Computed values

W in Im-3m, exchange of a solute Co atom with a neighboring W vacancy, jump vector (0.5, 0.5, 0.5) in fractional coordinates, jump length 2.74 Å
functional: r2SCAN meta-GGA
remark: not checked against measurements
migration barrier: 0.92 eV

Ru in P63/mmc, jump of one solute Hf atom into a neighboring Ru vacancy, 2.7 Å jump with fractional vector 1, 1, 0
functional: r2SCAN meta-GGA
remark: not checked against measurements
migration barrier: 1.08 eV